Simulation summary

| formula | case | functional | remark | C_Q(¹⁷O) [MHz] | η (EFG) |
|---|---|---|---|---|---|
| melt-quenched amorphous InGaZnO₄ (quench rate 270 K/ps) | O atom (bonded to 3 In and 1 Zn; 3.90 Å from the defect) at an O vacancy holding two H (charge 0; as two H on metals; the missing O was bonded to 1 In, 1 Ga and 2 Zn; nearest metals Ga at 1.8 Å, Zn at 2.0 Å, In at 2.2 Å, Zn at 2.3 Å and In at 3.6 Å) | r2SCAN | such values missed their lab check; a learned potential made the glass | 2.40 | 0.69 |